Calculated properties

HSE06 run on orthorhombic GdNiO3 (Pnma), (100) facet, thickness t = 8.2 Å (remark: doubtful: the result may owe much to the strain of another method's geometry) finished: ionization potential = 6.3 eV
WC run on K2HfH6 (P-62m), (10-10) surface, 10.9 Å film finished: electron affinity = 0.7 eV
PBEsol run on tetragonal Sc4BiTe3 (I4/mmm) finished: density of states within about 0.4 eV of the Fermi level = 0.672 states/eV per atom
HSE06 run on tetragonal ZrIrIn5 (P4/mmm), neutral Ir vacancy (VIr), 28-atom supercell, referenced to the pure elements (remark: doubtful: it includes the strain energy of another functional's geometry) finished: formation energy = 1.5 eV
PBEsol run on tetragonal VNiGa2 (P4/mmm), (110) facet, thickness t = 7.7 Å finished: work function = 4.5 eV
r²SCAN run on Ta2MoN3 (P-6m2), As substituting for N (next to 6 Ta), 1 in 12 finished: substitution energy = 5.3 eV
SG4 run on Ca2La4As3N2 (I4/mmm), neutral La-on-Ca antisite, 33-atom cell finished: density of states within about 0.4 eV of the Fermi level = 0.266 states/eV per atom
HSE06 run on hexagonal Sr6Cu5AgZn6 (P-6) (remark: doubtful: it includes the strain energy of another functional's geometry) finished: energy of mixing from SrAgZn and SrCuZn in the P-62m structure = -0.166 meV/atom
MACE-MPA-0 (machine-learned potential) run on monoclinic YNbO4 (P2/c) finished: shear modulus (Hill average) = 59.61 GPa, Young's modulus (Hill average) = 156.9 GPa, Poisson's ratio (Hill average) = 0.317, longitudinal speed of sound in a polycrystal = 6.446 km/s, transverse speed of sound in a polycrystal = 3.340 km/s, elastic Debye temperature = 476.7 K
HISS run on PtAg2 (P2/m), (100) surface, 13.8 Å film (remark: doubtful: it includes the strain energy of another functional's geometry) finished: surface energy = 1.0 J/m2
DD-r²SCANH run on AgAuB2O4 (C2) finished: calculated band gap = 4.6 eV
HSE06 run on Mg2Sc2MnS6, (110) film, about 10 Å thick (on the ordered crystal's own axes), with Te for the outermost S finished: calculated band gap = 2.1 eV
PET-OMat-S (machine-learned potential) run on hexagonal Ta3Te4 (P63/m) finished: formation energy = -0.3 eV/atom
r²SCAN run on Ag3Cu4 (Cm), (010) surface, 6.9 Å film finished: work function = 4.2 eV
rev-vdW-DF2 run on monoclinic Ba3Ga2 (C2/c), (110) facet, thickness t = 12.3 Å finished: work function = 2.4 eV
HSE06 run on trigonal Hf4ZrTiN6 (P3), neutral Hf vacancy (VHf) (site 1 of 2), 36-atom supercell, referenced to the pure elements (remark: doubtful: it includes the strain energy of another functional's geometry) finished: formation energy = 3.7 eV
HSE06 run on Ra2MgMoO6 (Fm-3m), neutral Ra vacancy, 30-atom cell finished: calculated gap between filled and empty levels = 0.599 eV, net spin moment of the cell = 2 μB, largest spin moment on one atom = 0.625 μB
HSE06 run on trigonal Au7In6Sb2 (P-3m1) finished: density of states within about 0.4 eV of the Fermi level = 0.330 states/eV per atom
SevenNet-0 (machine-learned potential) run on CaZnSi (P63/mmc), (11-20) surface, 10.4 Å film finished: surface energy = 1.0 J/m2
PBEsol run on Hf3Pd3BiSb2 (P-62m) finished: formation energy = -0.5 eV/atom
r²SCAN run on W3Ag2 (C2/m), (001) surface, 7.9 Å film finished: density of states within about 0.2 eV of the Fermi level = 0.856 states/eV per atom
r²SCAN run on trigonal Rb2MgFeH6 (P-3m1) finished: electron effective mass = 1.42 m_e
HSE06 run on monoclinic Zn3HgV4O14 (C2) (remark: doubtful: it includes the strain energy of another functional's geometry) finished: energy of mixing from Zn2V2O7 and Hg2V2O7 in the C2/m structure = 4.013 meV/atom
HSE06 run on monoclinic Y2C3N6 (C2/m), C-site As (AsC) (site 2 of 2), 1 of 9 replaced finished: lattice constant a = 14.25 Å, lattice constant b = 3.827 Å, lattice constant c = 5.272 Å, mean distance from the doped site to its 2 nearest neighbours = 1.713 Å, change in volume per atom = 1.996 %
r²SCAN run on BaCdCu4O6 (C2/m) finished: mean distance from Ba to its 8 nearest neighbours = 2.705 Å, mean distance from Cd to its 8 nearest neighbours = 2.583 Å
HSE06 run on orthorhombic Ag3AsS4 (Pmn21), (100) facet, thickness t = 11.6 Å finished: mean distance to the nearest neighbour = 2.300 Å, distance between the film's outermost nuclei = 11.57 Å, shortest distance between two atoms = 2.145 Å
r²SCAN run on rhombohedral La2Co2Si (R-3m), Co-site Mn (MnCo), 1 of 14 replaced finished: density of states within about 0.4 eV of the Fermi level = 0.885 states/eV per atom, spin polarisation near the Fermi level = -12.18 %, net spin moment of the cell = 10.82 μB, largest spin moment on one atom = 3.129 μB
HSE06 run on Mg2Pd4Sn3 (C2/m), (001) surface, 9.1 Å film finished: work function = 4.8 eV
optB86b-vdW run on CaIrO3-type MgSiO3, Mg-site As (AsMg), 1 of 6 replaced (remark: doubtful: it includes the strain energy of another functional's geometry) finished: substitution energy = 7.7 eV
HSEsol run on orthorhombic CuInHfO4 (Pmc21) finished: density of states within about 0.4 eV of the Fermi level = 0.117 states/eV per atom
SevenNet-l3i5 (machine-learned potential) run on monoclinic SnGeSe2 (Cm), neutral Se vacancy (VSe) (site 3 of 8), 48-atom supercell, referenced to the pure elements finished: formation energy = 1.8 eV
rev-vdW-DF2 run on monoclinic Nb2Sn3S7Se3 (Cm) finished: volume = 24 Å³/atom